DFT results

[r2SCAN] Si with an Y0.9Ga0.1O1.5 overlayer (remark: a learned potential made the glass; this method failed its lab check): insulator density = 4.953 g/cm³, insulator's optical permittivity = 3.749
[r2SCAN] GaN with an Y0.9B0.1O1.5 overlayer (remark: a learned potential made the glass): insulator density = 4.816 g/cm³, insulator's optical permittivity = 3.675
[r2SCAN] amorphous Hf0.8Al0.2O1.16N0.5 on InGaAs2 (remark: a learned potential made the glass; this method failed its lab check): insulator density = 8.576 g/cm³, insulator's optical permittivity = 4.804
[r2SCAN] AlGaAs2 with an ErPrO3 overlayer (remark: a learned potential made the glass; this method failed its lab check): insulator density = 7.349 g/cm³, insulator's optical permittivity = 3.963